r2SCAN+rVV10 run on C4H6N2O (C2/c) finished: energy offset between the first and second valence bands = 0.11 eV
DFT-r2SCAN run on Na2C3O2 (C2/c, monoclinic) finished: energy offset between the first and second valence bands = 0.00 eV
r2SCAN+rVV10 run on CsKGeSeS2 (C2/m, monoclinic) finished: energy offset between the first and second valence bands = 0.06 eV
DFT-r2SCAN run on PbHgCdF6 (P-31c, trigonal) finished: energy offset between the first and second valence bands = 0.45 eV
DFT-r2SCAN run on BaPtO3 (C2/m) finished: energy offset between the first and second valence bands = 0.04 eV
r2SCAN+rVV10 run on Tl3YBi2S6 (C2/m, monoclinic) finished: energy offset between the first and second valence bands = 0.64 eV
r2SCAN+rVV10 run on Ca5PbSe6 (C2/m, monoclinic) finished: energy offset between the first and second valence bands = 0.18 eV
DFT-r2SCAN run on CuVO3 (Cm) finished: energy offset between the first and second valence bands = 0.30 eV
r2SCAN+rVV10 run on C15H14F2N2O (P21212) finished: energy offset between the first and second valence bands = 0.00 eV
r2SCAN+rVV10 run on TlAgThCl6 (P-31c, trigonal) finished: energy offset between the first and second valence bands = 0.03 eV
DFT-r2SCAN run on K2Ti(O2)F4·H2O (P21/c, monoclinic) finished: energy offset between the first and second valence bands = 0.00 eV
DFT-r2SCAN run on Li4Y3BiSe8 (R-3m, rhombohedral) finished: energy offset between the first and second valence bands = 0.16 eV
DFT-r2SCAN run on Sc2TeO6 (P42/mnm) finished: energy offset between the first and second valence bands = 0.25 eV
DFT-r2SCAN run on Cs2RbScF6 (I4/m, tetragonal) finished: energy offset between the first and second valence bands = 0.00 eV
r2SCAN+rVV10 run on CsNa2VSe4 (I-42m, tetragonal) finished: energy offset between the first and second valence bands = 0.00 eV
r2SCAN+rVV10 run on CsScGeS4 (P21/m, monoclinic) finished: energy offset between the first and second valence bands = 0.37 eV